DFT results

the aqueous equilibrium [Sb(OH)3] + C3H4O4 ⇌ [Sb(C3H2O4)(OH)(H2O)] + H2O, ligand, in any protonation state: malonate
functional: PBE0-D3(BJ)/SMD//B3LYP-D4 with no outer waters
remark: not checked against measurements, and ωB97M-V/SMD's mean absolute error on binding constants is 8.1 log units
log10 of the equilibrium constant at 25 °C: 0.7

the aqueous equilibrium [TaO(OH)4(H2O)]⁻ + HF ⇌ [TaF(OH)5]⁻ + H2O
functional: ωB97M-V/SMD//B3LYP-D4 with no outer waters
remark: not checked against measurements, and ωB97M-V/SMD's mean absolute error on binding constants is 8.1 log units
log10 of the equilibrium constant at 25 °C: 12.0
standard Gibbs energy of reaction at 25 °C: -68.2 kJ/mol

the aqueous equilibrium [Hf(OH)4(H2O)2] + C3H7NO2 ⇌ [Hf(C3H6NO2)(OH)3(H2O)] + 2 H2O, ligand, in any protonation state: L-alaninate
functional: PBE0-D3(BJ)/SMD//B3LYP-D4 with 12 explicit outer waters
remark: not checked against measurements, and ωB97M-V/SMD's mean absolute error on binding constants is 1.8 log units
log10 of the equilibrium constant at 25 °C: 2.8

[Zr(OH)4(H2O)2](aq) + C10H16N2O8 ⇌ [Zr(C10H12N2O8)(H2O)2](aq) + 4 H2O, ligand, in any protonation state: ethylenediaminetetraacetate
functional: ωB97M-V/SMD//B3LYP-D4 with no outer waters
remark: not checked against measurements, and ωB97M-V/SMD's mean absolute error on binding constants is 8.1 log units
log10 of the equilibrium constant at 25 °C: 35.8
standard Gibbs energy of reaction at 25 °C: -204.5 kJ/mol

Cl⁻ substitution at [SnCl3(OH)3]²⁻ in water (consuming H⁺ and giving [SnCl4(OH)2]²⁻ + H2O)
functional: ωB97M-V/SMD//B3LYP-D4 with 12 explicit outer waters
remark: not checked against measurements, and ωB97M-V/SMD's mean absolute error on binding constants is 1.8 log units
log10 of the equilibrium constant at 25 °C: 1.3
standard Gibbs energy of reaction at 25 °C: -7.3 kJ/mol

[TiO(OH)4]2- + C6H8O7 = [Ti(C6H5O7)(OH)3]2- + 2 H2O (aqueous), ligand, in any protonation state: citrate
functional: ωB97M-V/C-PCM//B3LYP-D4 with no outer waters
remark: not checked against measurements, and ωB97M-V/SMD's mean absolute error on binding constants is 8.1 log units
log10 of the equilibrium constant at 25 °C: 35.3

ligand exchange between [MoO4]²⁻ and C2H5NO2 in water (yielding [MoO3(C2H3NO2)]²⁻ + H2O), ligand, in any protonation state: acetohydroxamate
functional: LC-ωPBE-D3(BJ)/SMD//B3LYP-D4 with no outer waters
remark: not checked against measurements, and ωB97M-V/SMD's mean absolute error on binding constants is 8.1 log units
log10 of the equilibrium constant at 25 °C: -1.0

ligand-exchange equilibrium [Si(C6H5O2)(OH)3] + C6H6O2 ⇌ [Si(C6H5O2)2(OH)2] + H2O in water, ligand, in any protonation state: catecholate
functional: r²SCAN-D4/SMD//B3LYP-D4 with no outer waters
remark: not checked against measurements, and ωB97M-V/SMD's mean absolute error on binding constants is 8.1 log units
log10 of the equilibrium constant at 25 °C: -2.8

aqueous equilibrium [VO(OH)3] + H3PO4 + H2O ⇌ [VO2(H2PO4)(H2O)3], ligand, in any protonation state: phosphate
functional: ωB97M-V/C-PCM//B3LYP-D4 with no outer waters
remark: not checked against measurements, and ωB97M-V/SMD's mean absolute error on binding constants is 8.1 log units
log10 of the equilibrium constant at 25 °C: -4.3

ligand exchange between [VO2(OH)2]⁻ and C3H4O4 yielding [VO2(C3H2O4)(H2O)]⁻ and H2O in aqueous solution, ligand, in any protonation state: malonate
functional: ωB97M-V/C-PCM//B3LYP-D4 with no outer waters
remark: not checked against measurements, and ωB97M-V/SMD's mean absolute error on binding constants is 8.1 log units
log10 of the equilibrium constant at 25 °C: 2.0

[Sb(OH)6]⁻(aq) + Cl⁻(aq) + H⁺(aq) ⇌ [SbCl(OH)5]⁻(aq) + H2O
functional: PBE0-D3(BJ)/SMD//B3LYP-D4 with no outer waters and a literature proton hydration energy
remark: not checked against measurements, and ωB97M-V/SMD's mean absolute error on binding constants is 8.1 log units
log10 of the equilibrium constant at 25 °C: 11.1

ligand exchange between [BF3(OH)]⁻ and HF yielding [BF4]⁻ and H2O in aqueous solution
functional: DLPNO-CCSD(T)/CBS//B3LYP-D4 plus ωB97M-V/SMD solvation with no outer waters
remark: not checked against measurements, and ωB97M-V/SMD's mean absolute error on binding constants is 8.1 log units
log10 of the equilibrium constant at 25 °C: 7.9